Computed values

## ordered Zr0.5Ti0.5N (P4/mmm, tetragonal)
r2SCAN results
density of states within about 0.4 eV of the Fermi level: 0.410 states/eV per atom

## GaNbO4 (010) (Cmmm, orthorhombic), 10.0 Å film
r2SCAN results
computed smallest direct gap: 2.128 eV

## ordered AlP0.8As0.2 (11-20) (R3m, rhombohedral), 7.9 Å film
LDA results
ionization potential: 5.96 eV

## face-centered tetragonal In
PBE results
density of states within about 0.4 eV of the Fermi level: 0.452 states/eV per atom

## Ca2PdCd (Amm2, orthorhombic)
PET-OMat-S (machine-learned potential) results
remark: without LO-TO splitting
top optical phonon: 194 cm⁻¹

## Hf2S2TeSe, isolated sheet
PBE results
electron affinity: 5.15 eV

## Ni (Fm-3m, cubic)
PBE results
remark: doubtful: the average over energy may be far from the value at the Fermi level itself, and can even change the other way
spin polarisation near the Fermi level: -68.95 %

## ordered NbAs0.5P0.5 (010) (Imm2, orthorhombic), 3.4 Å film
PBE results
remark: doubtful: it includes the strain energy of another functional's geometry
surface energy: 1.81 J/m²

## Fe3NiB2 (Fmm2)
PET-OMat-S (machine-learned potential) results
energy of formation: -0.27 eV per atom

## HfGeSi4N8 (I-4)
SCAN results
remark: doubtful: it includes the strain energy of another functional's geometry
energy of mixing from GeSi2N4 and HfSi2N4 in the I-42d structure: 59.38 meV/atom

## InGaSSe, sheet
PBE results
remark: doubtful
electron affinity: 4.65 eV

## TiVO4 (Cmmm)
PET-OMat-S (machine-learned potential) results
volume: 10.5 Å³ per atom

## ordered W0.5Mo0.5Se2 (Pmma, orthorhombic), isolated sheet, 2 layers
r2SCAN+rVV10 results
ionization potential: 5.31 eV

## Al3GaP2N2 (Cmc21)
PBE results
remark: doubtful: the gap is so narrow that the bands may be inverted
mean electron mass: 0.22 electron masses

## BiAsO4 (I41/a), (001) surface, 11.9 Å film
RPBE results
remark: doubtful: it includes the strain energy of another functional's geometry
surface energy: 0.26 J/m²

## Bi3SbSeTe5 (P1, triclinic), Pb(Sb) defect, 1 in 4
optB88-vdW results
computed widest gap near the Fermi level: 0.354 eV
computed gap between filled and empty levels: 0.000 eV